r2SCAN run on PrTaO4 in I41/amd finished: mass per unit volume = 6.60 g/cc, E_hull (compound itself excluded from the hull) = 104 meV per atom
r2SCAN run on rhombohedral SrHf(BO3)2 in R-3 finished: mass per unit volume = 5.25 g/cc, E_hull (compound itself excluded from the hull) = -14 meV per atom, cohesive energy per atom = 6.96 eV atom⁻¹
r2SCAN run on Ba4Y2O7 in P21/c finished: mass per unit volume = 5.63 g/cc, E_hull (compound itself excluded from the hull) = 87 meV per atom, cohesive energy per atom = 5.91 eV atom⁻¹
r2SCAN run on Mg3BeTe4 in P-43m finished: mass per unit volume = 4.00 g/cc, E_hull (compound itself excluded from the hull) = 42 meV per atom, cohesive energy per atom = 3.12 eV atom⁻¹
r²SCAN+rVV10 run on Ag2S in Cmcm finished: mass per unit volume = 7.07 g/cc, E_hull (compound itself excluded from the hull) = -46 meV per atom, cohesive energy per atom = 3.23 eV atom⁻¹; vs experiment: Ag2S (P21/c): cohesive energy 3.03 eV per atom (heats of formation); Ag2S (acanthite, III, monoclinic, P21/c): density 7.248 g/cm³ (298 K, X-ray density)
r²SCAN+rVV10 run on monoclinic AgHC2O2 in P2_1/c finished: mass per unit volume = 4.26 g/cc, E_hull (compound itself excluded from the hull) = 265 meV per atom, cohesive energy per atom = 4.96 eV atom⁻¹
r²SCAN+rVV10 run on triclinic FeSi8As7S8 in P1 finished: mass per unit volume = 3.30 g/cc, E_hull (compound itself excluded from the hull) = 189 meV per atom, cohesive energy per atom = 3.98 eV atom⁻¹
r²SCAN0 run on Sr23ScZr4O32 in Cmmm finished: mass per unit volume = 4.80 g/cc, E_hull (compound itself excluded from the hull) = 61 meV per atom
r2SCAN run on hexagonal CsMo3S3 in P6_3/m finished: mass per unit volume = 5.05 g/cc, E_hull (compound itself excluded from the hull) = -64 meV per atom, cohesive energy per atom = 4.75 eV atom⁻¹
r²SCAN+rVV10 run on SmSI-type HfNCl finished: mass per unit volume = 7.46 g/cc, E_hull (compound itself excluded from the hull) = -159 meV per atom, cohesive energy per atom = 6.46 eV atom⁻¹
r2SCAN run on orthorhombic Ti4N3 in Cmmm finished: mass per unit volume = 5.17 g/cc, E_hull (compound itself excluded from the hull) = 14 meV per atom, cohesive energy per atom = 6.48 eV atom⁻¹, electronic DOS g(E_F) = 0.52 per eV per atom
r2SCAN run on trigonal Cu2GaAlO4 in P-3m1 finished: mass per unit volume = 5.75 g/cc, E_hull (compound itself excluded from the hull) = 10 meV per atom, cohesive energy per atom = 5.09 eV atom⁻¹
r²SCAN+U run on Ni2Mn3O8 in C2/m finished: mass per unit volume = 5.26 g/cc, E_hull (compound itself excluded from the hull) = 29 meV per atom
r2SCAN run on SmVO4 in I41/a finished: mass per unit volume = 5.91 g/cc, E_hull (compound itself excluded from the hull) = 21 meV per atom
r²SCAN+rVV10 run on hexagonal Ti3Al in P6_3/mmc finished: mass per unit volume = 4.31 g/cc, E_hull (compound itself excluded from the hull) = -41 meV per atom, cohesive energy per atom = 4.92 eV atom⁻¹, electronic DOS g(E_F) = 0.52 per eV per atom; vs experiment: density 4.2 g/cm³
r2SCAN run on cubic Ag7AsS6 in P2_13 finished: mass per unit volume = 5.85 g/cc, E_hull (compound itself excluded from the hull) = -10 meV per atom, cohesive energy per atom = 3.06 eV atom⁻¹; vs experiment: density 5.96 g/cm³ (billingsleyite)
r2SCAN run on orthorhombic Sc3BO6 in Cmc2_1 finished: mass per unit volume = 3.98 g/cc, E_hull (compound itself excluded from the hull) = 59 meV per atom, cohesive energy per atom = 7.02 eV atom⁻¹
r²SCAN+rVV10 run on CsCu2Sc3Te6 in C2/m finished: mass per unit volume = 5.52 g/cc, cohesive energy per atom = 4.19 eV atom⁻¹
r²SCAN+rVV10 run on defect chalcopyrite CdIn2Se4 in I-4 finished: mass per unit volume = 5.46 g/cc, E_hull (compound itself excluded from the hull) = -25 meV per atom, cohesive energy per atom = 3.20 eV atom⁻¹; vs experiment: density 5.54 g/cm³ (β)
r²SCAN+rVV10 run on orthorhombic AgInS2 finished: mass per unit volume = 4.91 g/cc, E_hull (compound itself excluded from the hull) = -9 meV per atom, cohesive energy per atom = 3.55 eV atom⁻¹; vs experiment: AgInS2 (chalcopyrite, I-42d): density 5 g/cm³ (X-ray)
r²SCANh run on tetragonal Ag16ScB15Se32 in I-4 finished: mass per unit volume = 5.93 g/cc, E_hull (compound itself excluded from the hull) = 68 meV per atom
r2SCAN run on cubic Y3In5O12 in Ia-3d finished: mass per unit volume = 6.24 g/cc, E_hull (compound itself excluded from the hull) = 105 meV per atom, cohesive energy per atom = 5.43 eV atom⁻¹
r²SCAN+rVV10 run on tetragonal Li2BaSb2 in I4/mmm finished: mass per unit volume = 4.90 g/cc, cohesive energy per atom = 3.16 eV atom⁻¹
r²SCAN+rVV10 run on rhombohedral HgPt2S3 in R-3m finished: mass per unit volume = 8.30 g/cc, E_hull (compound itself excluded from the hull) = 60 meV per atom, cohesive energy per atom = 4.09 eV atom⁻¹
r²SCAN+rVV10 run on monoclinic Na3SnSb3 in P2_1/c finished: mass per unit volume = 3.90 g/cc, E_hull (compound itself excluded from the hull) = 74 meV per atom, cohesive energy per atom = 2.49 eV atom⁻¹
r²SCAN+rVV10 run on triclinic MnB12S11O54 in P1 finished: mass per unit volume = 2.83 g/cc, E_hull (compound itself excluded from the hull) = 25 meV per atom, cohesive energy per atom = 5.19 eV atom⁻¹
r2SCAN run on cubic TaGe32Si31 in P-43m finished: mass per unit volume = 4.08 g/cc, E_hull (compound itself excluded from the hull) = 85 meV per atom, cohesive energy per atom = 4.26 eV atom⁻¹
r2SCAN run on orthorhombic Th3Pd6As5 in Pmmn finished: mass per unit volume = 10.53 g/cc, E_hull (compound itself excluded from the hull) = -2 meV per atom, cohesive energy per atom = 5.04 eV atom⁻¹, electronic DOS g(E_F) = 0.32 per eV per atom
r²SCAN+rVV10 run on monoclinic YCuTe2 in C2/m finished: mass per unit volume = 6.20 g/cc, E_hull (compound itself excluded from the hull) = 14 meV per atom, cohesive energy per atom = 4.43 eV atom⁻¹
r2SCAN run on tetragonal Ti32ON40 in I4/m, spin-paired calculation finished: mass per unit volume = 4.73 g/cc, cohesive energy per atom = 6.42 eV atom⁻¹, electronic DOS g(E_F) = 0.221 per eV per atom
r²SCANh run on Rh2Ge in Pnma finished: mass per unit volume = 11.21 g/cc, E_hull (compound itself excluded from the hull) = -40 meV per atom; vs experiment: density 11.4 g/cm³ (experimental, not X-ray)
r²SCAN+rVV10 run on Ca3TeO6 in P21/c finished: mass per unit volume = 4.44 g/cc, E_hull (compound itself excluded from the hull) = -75 meV per atom, cohesive energy per atom = 5.31 eV atom⁻¹